Simulation summary

Compound; Symmetry; System; Theory; Result
Pb2Pt2S3Se5; -; 2D sheet; PET-OMat-S (machine-learned potential); highest phonon frequency at q = 0 for the cell used in the calculation 307.4 cm^-1
In2AlAs3 (indium aluminum arsenide); Cm, monoclinic; -; PBEsol; highest phonon frequency at q = 0 for the cell used in the calculation 341.8 cm^-1
carbon dioxide; P6222, hexagonal; -; PBE; highest phonon frequency at q = 0 for the cell used in the calculation 1204 cm^-1
Nb4SiCN2; I4/mmm, tetragonal; -; PET-MAD-S 1.6 (machine-learned potential); highest phonon frequency at q = 0 for the cell used in the calculation 675.4 cm^-1
Ca2AsBr; P3m1, trigonal; -; PBEsol; highest phonon frequency at q = 0 for the cell used in the calculation 241.7 cm^-1
RbO3I; R3m, rhombohedral; -; r2SCAN; highest phonon frequency at q = 0 for the cell used in the calculation 794.3 cm^-1
LaLuN2; P4/mmm; -; PET-OMat-S+D3(BJ) (machine-learned potential); highest phonon frequency at q = 0 for the cell used in the calculation 418.9 cm^-1
LaYO2I2; Imma, orthorhombic; -; PBE+D3(BJ); "highest phonon frequency at q = 0 for the cell used in the calculation 544.7 cm^-1; formation energy referenced to the P4/nmm phases of LaOI and YOI 10.90 meV/atom; G_Hill 23.32 GPa; polycrystalline Young's modulus (Hill) 56.84 GPa; Hill-averaged Poisson ratio 0.219"
Si3C5; P-43m; -; Tersoff (force field); "highest phonon frequency at q = 0 for the cell used in the calculation 2322 cm^-1; mixing energy relative to C and Si in the Fd-3m structure 89.14 meV/atom"
Bi2Sb2SeTe4S; -; sheet; PET-OMAD-S (machine-learned potential); "highest phonon frequency at q = 0 for the cell used in the calculation 231.9 cm^-1; enthalpy of mixing from the two-dimensional end members Bi2Sb2SeTe5 and Bi2Sb2SeS5 of the same structure type 13.01 meV/atom"
Cd3F2Br2Cl2; Fmmm, orthorhombic; -; r2SCAN; highest phonon frequency at q = 0 for the cell used in the calculation 501.5 cm^-1
NaAg2Al3O6 (sodium silver aluminum oxide); C2/m, monoclinic; -; MACE-MPA-0 (machine-learned potential); highest phonon frequency at q = 0 for the cell used in the calculation 583.9 cm^-1